Computed values

Crystal  Space group  Case  Method  Remark  Result  experiment
CSSc2  P63/mmc  temperature: 300  Boltzmann equation in r2SCAN  without scattering by electrons  avg. lattice thermal conductivity (LTC) at room temperature with the r2SCAN meta-GGA 16.17 W m⁻¹ K⁻¹; κ_lat along the lowest-conductivity axis (T = 300 K, BTE, r²SCAN) 13.83 W m⁻¹ K⁻¹; ratio of maximum to minimum directional lattice thermal conductivity at room temperature from the Boltzmann transport equation with the r2SCAN functional 1.25  -
N4SiSnZn2  Pmn21  -  Boltzmann equation in the hybrid HSE06  -  κC/(κP + κC) at room temperature (phonon BTE, HSE06) 0.38 %; HSE06 Boltzmann-transport lattice thermal conductivity anisotropy (highest/lowest direction) at room temperature 1.25; smallest eigenvalue of the HSE06 κl tensor at room temperature 34.6 W m⁻¹ K⁻¹; mode-averaged relative phonon linewidth ⟨Γ/ω⟩ (HSE06 + BTE, 300 K) 0.68 %; average lattice thermal conductivity at room temperature from the Boltzmann transport equation (HSE06) 39.92 W m⁻¹ K⁻¹  -
Hg2TeY  Cmcm  -  r2SCAN+rVV10  -  incompressibility 61 GPa  -
MgMnO8P2Sr  P-1  -  Boltzmann equation in r2SCAN+U  -  mean fractional linewidth ⟨Γ/ω⟩ at room temperature from the r2SCAN+U phonon Boltzmann equation 9.29 %  -
geikielite (MgO3Ti)  R-3  -  DFT-r2SCAN  -  r2SCAN Boltzmann-transport lattice thermal conductivity κl along the best-conducting direction at room temperature 12.28 W m⁻¹ K⁻¹  -
HfN5Zr5  C2/m  -  DFT-r2SCAN  -  phonon-limited resistivity at room temperature along the most conductive direction (r2SCAN) 31.01 micro-ohm cm  -
S5Sn2Tl2  C2/c  wavelength: 355, thickness: 2000, diameter: 80, bias: 5, gap: HSE06, bands: semilocal, electron mobility: 20, hole mobility: 1.5, permittivity: 10, shift: 1.25  a photodiode's simulation (drift-diffusion from r2SCAN+rVV10 and HSE06, with an input set by hand)  with an input set by hand  photodiode f_3dB 0.20 GHz; quantum efficiency at a wavelength of 355 nm 39 %; efficiency-bandwidth product 0.08 GHz; saturation photocurrent per unit area 55.1 A/cm²  -
HfCrSi  Pnma  -  DFT-PBEsol  -  density 9.71 g/cm^3; decomposition energy (negative if stable) 24 meV per atom; density of states at the Fermi level 0.59 per eV per atom  -
thortveitite-type Sc2Ge2O7  C2/m  -  G0W0 with spin-orbit coupling  -  theoretical bandgap 7.2 eV  -
CoNd2S  Cmcm  -  DFT-r2SCAN  -  elastic shear modulus 38 GPa; Young's modulus E 96 GPa  -
Mo5Nb6Pt  Immm  -  DFT-r2SCAN  -  magnetization M 0.0 Bohr magnetons per atom  -
Ag2GaInTe4  I-4  -  r2SCAN+rVV10  -  magnetization M 0.0 Bohr magnetons per atom  -
Ba3SiO  Pnma  -  r2SCAN, quasi-harmonic to first order  -  αV/3 at room temperature (r2SCAN) 14.0 ppm/°C; average linear thermal expansion coefficient from 300 to 1000 K calculated with r2SCAN 14.5 ppm/°C; r2SCAN Grüneisen parameter γ at room temperature 1.31; thermal pressure coefficient αK_T at room temperature calculated with r²SCAN 1.68 MPa/K  -
NiTi2O5  Cmcm  -  r2SCAN+U  -  V/N 11 Å³/atom  -
CuGaSe3Zn  Cm  -  DFT-HSE06  -  theoretical smallest direct band-gap energy Eg,dir 1.16 eV; theoretical energy gap including spin-orbit interaction 1.13 eV; density 5.35 g/cm^3; decomposition energy (negative if stable) 15 meV per atom  -
Bi6NpO12  R-3  -  DFT-r2SCAN  -  density 9.04 g/cm^3; decomposition energy (negative if stable) -12 meV per atom; E_coh 4.44 eV/atom  -
Ag2Na5Tl5(0001) slab  R-3m  -  DFT-r2SCAN  -  electron work function 3.1 eV  -
Li2Ni3F8  P4332  -  DFT-r2SCAN  -  V/N 11 Å³/atom  -
Sr4Ta2O9  P-3c1  -  r2SCANh  -  theoretical smallest direct band-gap energy Eg,dir 5.57 eV; theoretical energy gap including spin-orbit interaction 5.56 eV; density 6.24 g/cm^3; decomposition energy (negative if stable) 42 meV per atom  Sr4Ta2O9 (cubic): band gap 4.81 eV (powder)
AlSbTeZn  R3m  -  DFT-HSE06  -  theoretical smallest direct band-gap energy Eg,dir 2.00 eV; density 4.86 g/cm^3; decomposition energy (negative if stable) 11 meV per atom  -
BiNSr4Te  I4mm  temperature: 600, carriers: holes, doping: 19  strained cells' stresses (r2SCAN+rVV10)  -  longitudinal modulus used as AMSET input 75 GPa  -
Th5Ge4As  Immm  -  DFT-r2SCAN  -  V/N 28 Å³/atom  -
Cl4N3Sb(001) slab  P21/c  -  r2SCAN+rVV10  -  surface energy σ 0.1 J/m2  -
Nb4FeSi  P4/mcc  -  DFT-r2SCAN  -  plasma frequency anisotropy ωp,mid/ωp,max along the principal axes 0.72; solar absorptance of a flat surface 39 %; visible light transmittance of a film 200 nm thick 0.00 %; plasmonic figure of merit −ε′/ε″ at 555 nm 0.00; reflectance (555 nm) 58 %; variation of reflectance R with polarisation at 555 nm 2 points  -